formula; space group; case; functional; share of the lattice thermal conductivity that is tunnelling between modes at 300 K by the Boltzmann equation in a learned potential [%]; share of the heat-carrying phonons' scattering that is by four-phonon collisions at 300 K by the Boltzmann equation in a learned potential [%]; free path beyond which half of the heat is carried at 300 K by the Boltzmann equation in a learned potential [nm]; lattice thermal conductivity along a at 300 K by the Boltzmann equation in a learned potential [W/(m K)]; lattice thermal conductivity along b at 300 K by the Boltzmann equation in a learned potential [W/(m K)]; lattice thermal conductivity along c at 300 K by the Boltzmann equation in a learned potential [W/(m K)]
CsCu3O2; P-3m1; temperature: 300; Boltzmann equation in PET-MAD, on a structure that the potential relaxed and DFT didn't; 11.00; 20.0; 3.3; 1.48; 1.48; 0.58
Cd2CuSe2I; P3m1, no. 156; temperature: 300; Boltzmann equation in PET-MAD, on a structure that the potential relaxed and DFT didn't; 4.40; 28.5; 54.4; 2.49; 2.49; 1.93
CaAs2O6; P-31m, no. 162; temperature: 300; Boltzmann equation in PET-MAD, on a structure that the potential relaxed and DFT didn't; 2.00; 3.0; 38.7; 22.49; 22.49; 7.94
Rb2BaSiTe4; P212121; temperature: 300; Boltzmann equation in PET-MAD, on a structure that the potential relaxed and DFT didn't; 54.93; 13.3; 6.3; 0.24; 0.26; 0.24